Task: estimate the DFT-PBEsol result for cubic YRuIrSn (F-43m, cubic).
Answer: volume 17.5 Å³ per atom

Q: What does DFT (r2SCAN) give for the monoclinic Sc2Ti2O7(0 2 1) surface (C2/m, monoclinic)?
A: The surface energy is 1.12 J/m².